Simulation summary

InGaZnO4 with an amorphous structure, In atom (bonded to 6 O; 2.63 Å from the defect) at interstitial H (charge +1; as a hydroxyl; nearest metals Zn at 2.5 Å, Zn at 2.5 Å, In at 2.6 Å, In at 2.8 Å and In at 3.1 Å) by LAK on r2SCAN geometries (remark: such values missed their lab check, which had only other elements; a learned potential made the glass; includes a lasting rearrangement of the glass) → indium-115 quadrupolar coupling C_Q 266 MHz